Calculations on the neutral point defect V$_{\mathrm{N}}$ in hexagonal antiperovskite LiBa$_{3}$N (30-atom cell) with DFT-r2SCAN yield a near-Fermi-level density of states (DOS, window half-width ≈ 0.4 eV) of 0.871 states/eV per atom.